Calculated properties

CaLaGaO$_{4}$ (I4mm, No. 107) by GGA-PBE -> E$_{f}$ -2.69 eV atom⁻¹
ScAlN$_{2}$ (C2/m, No. 12), (010) plane strained biaxially by +0.8% by vdW-DF-cx -> calculated lowest direct band-gap energy E$_{dir}$ 1.188 eV